Calculated properties

At the WC level, Pt5Cu3Al2 in C2/m shows a density of states within about 0.4 eV of the Fermi level of 0.487 states/eV per atom.

At the PBE level, a neutral Pd-on-Pt antisite in Pt2Pd in P-3m1 (27-atom cell) (remark: doubtful) shows a density of states within about 0.4 eV of the Fermi level of 1.575 states/eV per atom.

At the LDA level, the neutral point defect V_Se (site 1 of 3) in Mo3 Nb1 S5 Se3 in P3m1 (36-atom cell) shows a density of states within about 0.4 eV of the Fermi level of 0.258 states/eV per atom.

At the PBEsol level, a neutral Ge vacancy in Ge in I41/amd (under +1% of biaxial strain in the (001) plane, 32-atom cell) shows a density of states within about 0.4 eV of the Fermi level of 0.232 states/eV per atom.

According to r²SCAN+D3(BJ), the point defect P_Se (next to 2 Nb and 1 W) in Nb1 S3 Se1 W1 in P1 (1 in 4) has a density of states within about 0.4 eV of the Fermi level of 0.429 states/eV per atom.

According to LDA, the point defect Zr_Sc (site 1 of 2) in h-ScMnO3 (1 in 6) has a density of states within about 0.4 eV of the Fermi level of 0.243 states/eV per atom, a spin polarisation near the Fermi level of -8.18 %, a net spin moment of the cell of 22.41 μB and a largest spin moment on one atom of 3.427 μB.

According to PBE+D3(BJ), the neutral point defect V_S in Hf1 S1 Se3 Ti1 in P3m1 (24-atom cell) has a density of states within about 0.4 eV of the Fermi level of 0.379 states/eV per atom.

According to PW91, a neutral Si vacancy (site 4 of 4) in ZrTiSi4 in Amm2 (30-atom cell) has a density of states within about 0.4 eV of the Fermi level of 0.298 states/eV per atom.